Simulation summary

r2SCAN predicts that the (100) tetragonal LaRuIrGa$_2$ surface in I-4m2 (6.5 Å thick film) has a density of states within about 0.2 eV of the Fermi level of 0.599 states/eV per atom. LDA predicts that the (10-10) trigonal CoPt$_2$Ni$_3$ surface in P-3m1 (4.6 Å thick film) has a density of states within about 0.2 eV of the Fermi level of 1.800 states/eV per atom, a spin polarisation near the Fermi level of -69.80 % and a largest spin moment on one atom of 1.975 μB. HSE06 predicts that the (10-10) hexagonal Ti$_2$RuAl$_3$ surface in P6$_3$/mmc (8.8 Å thick film) has a density of states within about 0.2 eV of the Fermi level of 0.701 states/eV per atom. r2SCAN+rVV10 gives the (010) surface of Ni3Cu7 in C2/m (5.3 Å film) a density of states within about 0.2 eV of the Fermi level of 1.012 states/eV per atom. HSE06 gives the (110) surface of CoNi2Cu2Al5 in P4mm (6.1 Å film) (remark: doubtful) a density of states within about 0.2 eV of the Fermi level of 0.249 states/eV per atom. vdW-DF2 gives the (111) cubic Mg$_2$Rh$_6$C surface in Fm-3m (9.0 Å thick film) a density of states within about 0.2 eV of the Fermi level of 0.750 states/eV per atom. HSE06 gives the (010) monoclinic Ta$_2$NiGe surface in P2$_1$/m (7.2 Å thick film) a density of states within about 0.2 eV of the Fermi level of 0.598 states/eV per atom. r2SCAN gives the (10-10) surface of Co2Ni2Cu in P-3m1 (8.5 Å film) a density of states within about 0.2 eV of the Fermi level of 0.844 states/eV per atom, a spin polarisation near the Fermi level of -64.27 % and a largest spin moment on one atom of 2.068 μB. r2SCAN gives a (110) surface slab of WIr$_2$Ga (~10 Å thick) a density of states within about 0.2 eV of the Fermi level of 0.581 states/eV per atom. optB86b-vdW gives RuIr2NiAl4 in P4mm a density of states within about 0.2 eV of the Fermi level of 0.221 states/eV per atom. PBEsol predicts that the (010) orthorhombic Ca$_2$PtAu surface in Amm2 (7.8 Å thick film) has a density of states within about 0.2 eV of the Fermi level of 0.426 states/eV per atom. mBEEF gives tetragonal ScRhPtSn in I-4m2 a density of states within about 0.2 eV of the Fermi level of 0.319 states/eV per atom and a mean Fermi velocity of 3.429 10⁵ m/s. BEEF-vdW predicts that the (110) surface of Cu2In2Sb in C2/m (10.5 Å film) has a density of states within about 0.2 eV of the Fermi level of 0.325 states/eV per atom. r2SCAN predicts that the (001) surface of V6Mo2Mn in C2/m (18.9 Å film) has a density of states within about 0.2 eV of the Fermi level of 1.011 states/eV per atom. r2SCAN gives the (001) surface of SrPdP in P213 (6.4 Å film) a density of states within about 0.2 eV of the Fermi level of 0.433 states/eV per atom. HSE06 gives the (110) surface of AuAgIn in I4mm (15.2 Å film) a density of states within about 0.2 eV of the Fermi level of 0.254 states/eV per atom. LDA gives PtNiS4 in P2/m a density of states within about 0.2 eV of the Fermi level of 0.345 states/eV per atom. r2SCAN predicts that the (110) tetragonal CaYPt$_2$ surface in P4/mmm (4.9 Å thick film) has a density of states within about 0.2 eV of the Fermi level of 0.486 states/eV per atom. AM05 predicts that the (100) surface of WRu3 in I4/mmm (3.8 Å film) has a density of states within about 0.2 eV of the Fermi level of 1.643 states/eV per atom. HSE12s predicts that the (101) tetragonal Ca$_5$Mg$_4$Y surface in P4/mmm (15.2 Å thick film) has a density of states within about 0.2 eV of the Fermi level of 0.921 states/eV per atom. mBEEF predicts that the (001) orthorhombic MgScNi surface in Cmcm (7.5 Å thick film) has a density of states within about 0.2 eV of the Fermi level of 0.871 states/eV per atom. HSE06 predicts that the (001) orthorhombic PtCu$_5$Zn$_6$ surface in Immm (5.7 Å thick film) has a density of states within about 0.2 eV of the Fermi level of 0.259 states/eV per atom. PBEsol predicts that the (100) monoclinic WTiSiGe$_3$ surface in C2 (10.5 Å thick film) has a density of states within about 0.2 eV of the Fermi level of 0.554 states/eV per atom. HSE12 predicts that a (10-10) surface slab of K$_2$AlF$_6$ (about 10 Å thick, orientation given in the ordered crystal's axes, with cesium in place of the outermost potassium) has a density of states within about 0.2 eV of the Fermi level of 0.429 states/eV per atom. PBEsol gives orthorhombic HfZr$_2$N in Immm a density of states within about 0.2 eV of the Fermi level of 0.577 states/eV per atom and a mean Fermi velocity of 3.698 10⁵ m/s. HSE06 gives the (001) surface of Ta10Nb in C2/m (14.2 Å film) a density of states within about 0.2 eV of the Fermi level of 0.924 states/eV per atom. PBEsol predicts that the (100) tetragonal Sr$_2$Cu surface in I4/mmm (9.5 Å thick film) has a density of states within about 0.2 eV of the Fermi level of 0.955 states/eV per atom. PBEsol+SOC predicts that Np2NSb in R-3m has a density of states within about 0.2 eV of the Fermi level of 2.038 states/eV per atom, a largest spin moment on one atom of 2.906 μB and a largest orbital moment on one atom, in size of 2.432 μB. PBEsol predicts that HfSrB2C2 in P-3m1, #164 has a density of states within about 0.2 eV of the Fermi level of 0.164 states/eV per atom. LDA gives the (001) tetragonal Ta$_2$WC$_3$ surface in I4/mmm (13.2 Å thick film) a density of states within about 0.2 eV of the Fermi level of 0.413 states/eV per atom. MGGAC gives a (100) surface slab of HfWO$_4$ (~10 Å thick ({110} of the parent tetragonal lattice), outermost O replaced by Se) a density of states within about 0.2 eV of the Fermi level of 0.516 states/eV per atom. HSE06 gives a (110) surface slab of PtSi (platinum monosilicide) (~8 Å thick) a density of states within about 0.2 eV of the Fermi level of 0.223 states/eV per atom.